When NbAu2 (Cmcm) is calculated with DFT (r2SCAN), the density of states within about 0.2 eV of the Fermi level is 0.467 states/eV per atom, the Drude plasma energy (mean over directions) is 3.730 eV and the resistivity times mean free path, ρλ (mean over directions) is 17.06 10⁻¹⁶ Ω m². We ran rVV10 on BaO4 (P2/m) and found that its density of states within about 0.2 eV of the Fermi level is 0.799 states/eV per atom. We ran DFT (PBEsol) on tetragonal ordered Ta₀.₅Nb₀.₅W₀.₅Mo₀.₅ (No. 139) and found that its density of states within about 0.2 eV of the Fermi level is 0.609 states/eV per atom. When HfV2WN4 (Pmm2) is calculated with DFT-LDA, the density of states within about 0.2 eV of the Fermi level is 0.409 states/eV per atom.